* β-gallium sesquioxide (C2/m), Be-on-Ga substitution next to an Al-on-Ga substitution, charge -1, on the Ga site with 6 O at 1.94 to 2.07 Å and the Ga site with 4 O at 1.84 to 1.87 Å, atom: Al with 6 O at 1.87 to 1.99 Å, part of the defect: HSE06 ΔSCF on r2SCAN geometries (remark: such values missed their lab check, which had only other elements) core-level Al 2p binding-energy shift (relative to Al on Ga's site at charge 0) -0.41 eV
* amorphous Al2O3 on β-Ga2O3(-201), Al atom (bonded to 1 H at 1.69 Å and 3 O at 1.77 to 1.78 Å; bonded to the added H; 0.5 Å into the amorphous Al2O3 from the interface) at an O vacancy with added 2 H (charge +2; 0.6 Å into the amorphous Al2O3 from the interface) in a stack: HSE06 ΔSCF (remark: atoms' shifts narrowly missed their lab check; one small model of the interface; the glass has partly ordered; atoms move off their sites; the frozen core made Al's shifts 12% off in test molecules) core-level Al 2p binding-energy shift (relative to the same atom without the defect) 0.40 eV
* diamond cubic elemental silicon, Ni in an interstitial position next to Al on a lattice site, charge -1, atom: Al with 4 Si at 2.38 to 2.48 Å and 1 Ni at 2.39 Å, part of the defect: HSE06 ΔSCF on r2SCAN geometries (remark: such values missed their lab check, which had only other elements; one k-point can split like atoms by about 0.3 eV) core-level Al 2p binding-energy shift (relative to Al on Si's site at charge -1) 0.11 eV
* m-hafnium(IV) oxide, Cu in an interstitial position next to an Al-on-Hf substitution, charge 0, atom: Al with 5 O at 1.79 to 2.04 Å and 1 Cu at 2.42 Å, part of the defect: r2SCAN ΔSCF (remark: such values missed their lab check, which had only other elements) core-level Al 2p binding-energy shift (relative to Al on Hf's site at charge -1) -0.04 eV, initial-state part of the Al 2p shift (relative to Al on Hf's site at charge -1) 0.06 eV, final-state (screening) part of the Al 2p shift (relative to Al on Hf's site at charge -1) -0.10 eV
* zircon-type ZrSiO$_4$, P-on-Si substitution next to an Al-on-Si substitution, charge 0, atom: Al with 4 O at 1.72 to 1.73 Å, part of the defect: HSE06 ΔSCF on r2SCAN geometries (remark: such values missed their lab check, which had only other elements) core-level Al 2p binding-energy shift (relative to Al on Si's site at charge -1) 0.27 eV
* amorphous Al$_2$O$_3$ sandwiched between TaN(001) electrodes, Al atom (bonded to 4 O at 1.73 to 1.81 Å; 3.4 Å into the amorphous Al2O3 from the electrode's outer plane) in a stack: r2SCAN ΔSCF (remark: atoms' shifts narrowly missed their lab check; one small model of the interface; the stack has a lower, rebuilt form; the shift's zero is unsure by a few tenths of an eV; the frozen core made Al's shifts 12% off in test molecules) core-level Al 2p binding-energy shift (relative to the mean line 3 to 5.5 Å from the metal in the amorphous Al2O3) -0.04 eV
* amorphous Al2O3 on amorphous InGaZnO4, Al atom (bonded to 5 O at 1.72 to 1.95 Å; 2.5 Å from the defect's centre; 3.3 Å into the amorphous Al2O3 from the interface) at an O vacancy with added S (charge +4; 5.3 Å into the amorphous Al2O3 from the interface) in a stack: PBEsol ΔSCF on HSE06 geometries (remark: atoms' shifts narrowly missed their lab check; one small model of the interface; includes a wider rearrangement of the stack; atoms move off their sites; the frozen core made Al's shifts 12% off in test molecules) core-level Al 2p binding-energy shift (relative to the mean line inside the amorphous Al2O3 without the defect) 1.95 eV, initial-state part of the Al 2p shift (relative to the mean line inside the amorphous Al2O3 without the defect) 2.00 eV, final-state (screening) part of the Al 2p shift (relative to the mean line inside the amorphous Al2O3 without the defect) -0.05 eV
* amorphous ZrO2 on amorphous Al2O3, Al atom (bonded to 3 O at 1.81 to 1.82 Å and 1 Zr at 2.89 Å; 1.6 Å from the defect's centre; 1.2 Å into the amorphous Al2O3 from the interface) at an O vacancy (charge 0; 0.5 Å into the amorphous Al2O3 from the interface) in a stack: PBEsol ΔSCF on HSE06 geometries (remark: atoms' shifts narrowly missed their lab check; one small model of the interface; the frozen core made Al's shifts 12% off in test molecules) core-level Al 2p binding-energy shift (relative to the same atom without the defect) -1.07 eV, initial-state part of the Al 2p shift (relative to the same atom without the defect) -0.46 eV, final-state (screening) part of the Al 2p shift (relative to the same atom without the defect) -0.61 eV
* alpha-quartz germanium(IV) oxide, H in an interstitial position next to an Al-on-Ge substitution, charge 0, atom: Al with 4 O at 1.71 to 1.89 Å, part of the defect: r2SCAN ΔSCF (remark: such values missed their lab check, which had only other elements) core-level Al 2p binding-energy shift (relative to Al on Ge's site at charge -1) 1.36 eV, initial-state part of the Al 2p shift (relative to Al on Ge's site at charge -1) 1.32 eV, final-state (screening) part of the Al 2p shift (relative to Al on Ge's site at charge -1) 0.04 eV
* zinc-blende aluminium arsenide (F$\bar{4}$3m), H in an interstitial position next to a missing Al atom, charge -2, atom: Al with 4 As at 2.41 to 2.49 Å, 3.9 Å from the defect: HSE06 ΔSCF on r2SCAN geometries (remark: such values missed their lab check, which had only other elements; one k-point can split like atoms by about 0.3 eV) core-level Al 2p binding-energy shift (relative to the perfect crystal) -0.79 eV